DFT results

[SCAN0] Cs4PdPtH4 (space group Cmmm): calculated Eg^dir = 2.754 eV
[HSE06] Na4H2O2BrCl (space group Pm), uniaxial strain ε = -3% along [010]: calculated Eg^dir = 4.685 eV, E_strained − E_unstrained = 2.819 meV atom⁻¹, longitudinal stress in uniaxial tension (+) or compression (−) = -1.880 GPa